Simulation summary

Mo(cyclo[C(CHCH3)CHCHCHCHCH]) adsorbed on Mo(110)
functional: rev-vdW-DF2
remark: this method missed its lab check
formation energy (reference species: Mo(s), CH4(g), H2(g)): 6.13 eV

Ru(0001) with adsorbed CH2CHC
functional: RPBE//rev-vdW-DF2
remark: the same calculation in rev-vdW-DF2 missed its lab check
formation energy w.r.t. CH4(g) + H2(g): 3.39 eV

SiH2CH2CHCH2 adsorbed on the Co/Si-terminated CoSi(100) surface
functional: RPBE//rev-vdW-DF2
remark: the same calculation in rev-vdW-DF2 missed its lab check
ΔEf (vs. CH4(g), SiH4(g), H2(g)): 2.10 eV

NH2 on the (111) surface of iridium precovered with 3.9 NH species per nm², periodic surface cell of 1.03 square nanometres
functional: RPBE//rev-vdW-DF2
remark: the same calculation in rev-vdW-DF2 missed its lab check on clean surfaces; the layer has a lower arrangement that the search missed; the search may have missed a lower arrangement of the layer
formation energy w.r.t. NH3(g) + H2(g): 0.50 eV
change in E_ads with respect to the pristine surface (positive = less strongly bound): 0.43 eV